Crystal  Space group  Functional  Formation enthalpy [eV per atom]
RbKLiI3  C2/m  r²SCAN+rVV10  -1.53
NaPb2MoF8  P2/m  r²SCAN+U  -2.69
Rb2SbF5  Cmcm  r²SCAN  -2.83
Sc3BrCl7  Cm  r²SCAN+rVV10  -2.36